Calculated properties

Q: What does BLYP give for orthorhombic Sn2Ti in Fddd (cell parameters taken from MoSn2)?
A: The DOS within ~0.4 eV of EF is 0.740 states/eV per atom.

Q: What does MACE-MPA-0 (machine-learned potential) give for LuNi2 Laves phase in Fd-3m?
A: The bulk modulus is 116 GPa.

Task: estimate the DFT (PBEsol) result for tetragonal Ru3CuNi2Pt2 in I4mm.
Answer: DOS within ~0.2 eV of EF 1.456 states/eV per atom

Task: estimate the rVV10 result for rhombohedral ordered In0.5Ga0.5S0.5Se0.5 in R3m.
Answer: cell volume per atom 26.3 Å^3/atom

Task: estimate the r2SCAN meta-GGA result for orthorhombic NiCuSbS3 in P212121 (biaxially strained by -0.5% in the (001) plane).
Answer: harmonic average of the effective mass of holes over crystal directions 0.857 mₑ, ΔE vs. the undeformed cell 0.331 meV/atom and mean in-plane stress (negative in compression) -0.489 GPa

Q: What does r2SCAN meta-GGA give for orthorhombic ordered PbMg0.5Hg0.5S2 in Pmm2?
A: The theoretical density is 6.873 g/cm3, the mean distance to the closest neighbouring atom is 2.721 Å, the unit-cell edge length a is 3.938 Å, the b-axis length is 5.851 Å, the c is 8.048 Å and the avg. NN distance at the Hg site (6 neighbors) is 2.783 Å.

Q: What does TASK give for hexagonal GaBN2 in P-6m2 (under an applied pressure of 1 GPa)?
A: The CBM effective mass is 0.74 mₑ.

Task: estimate the PET-MAD-S 1.6 (machine-learned potential) result for Hg4Cu3 in I4/mmm.
Answer: formation energy 0.17 eV atom⁻¹